Calculated properties

HSE06+D3 run on lutetium sulfide in R-3m, No. 166 finished: strong-absorption edge at α = 10 × 10⁴ cm⁻¹ = 3.987 eV, optical reflectance for 589 nm light = 16.74 %, RI at 589 nm = 2.385, 589 nm extinction coefficient = 0.000, RI at 193 nm = 2.409, 193 nm extinction coefficient = 1.649